With HISS, we obtain for Ta5W2 (R-3m) a density of states within about 0.4 eV of the Fermi level of 0.691 states/eV per atom. With GAM, we obtain for the V_Y[0] defect (14-fold site) in Y6NiSn2 (P-62m) (27-atom supercell) a density of states within about 0.4 eV of the Fermi level of 1.124 states/eV per atom. Calculations on MnGa4Al (I4/mcm) with HSE06 yield a density of states within about 0.4 eV of the Fermi level of 0.309 states/eV per atom, a spin polarisation near the Fermi level of -43.32 % and a largest spin moment on one atom of 3.122 μB. With r2SCAN+rVV10, we obtain for MgZr3Ni8 (Cm) a density of states within about 0.4 eV of the Fermi level of 0.730 states/eV per atom. With vdW-DF3-opt1, we obtain for Ba2IrRhSb2F2 (P-4m2) a density of states within about 0.4 eV of the Fermi level of 0.492 states/eV per atom. With PBEsol, we obtain for the Zn_Al defect (next to 5 Al, 8 Cu and 1 Zr) in ZrCu7Al5 (Cm) (substituted fraction x = 1/10) a density of states within about 0.4 eV of the Fermi level of 0.316 states/eV per atom. With PBEsol, we obtain for Ni2AgTe3 (P-3m1) a density of states within about 0.4 eV of the Fermi level of 0.397 states/eV per atom. Calculations on Fe2Al3Si (Fd-3m) with optB88-vdW yield a density of states within about 0.4 eV of the Fermi level of 0.579 states/eV per atom. Calculations on SrIr5Zn7 (C2) with rev-vdW-DF2 yield a density of states within about 0.4 eV of the Fermi level of 0.578 states/eV per atom. Calculations on Ba2CuAuO4 (P4/mmm) with r2SCAN (remark: doubtful) yield a density of states within about 0.4 eV of the Fermi level of 0.508 states/eV per atom. With r2SCAN, we obtain for Zr2Hf4SeS (Amm2) a density of states within about 0.4 eV of the Fermi level of 0.564 states/eV per atom, a shear modulus (Hill average) of 60.73 GPa, a Young's modulus (Hill average) of 157.3 GPa, an energy of mixing from ZrHf2S and ZrHf2Se in the Cmcm structure of 2.910 meV/atom, a Poisson's ratio (Hill average) of 0.295 and a longitudinal speed of sound in a polycrystal of 4.427 km/s. With r2SCAN, we obtain for the Au_Cu[0] defect (next to 1 Au, 1 In and 6 Sn) in Au2Cu3InSn6 (R-3) (24-atom supercell) a density of states within about 0.4 eV of the Fermi level of 0.360 states/eV per atom.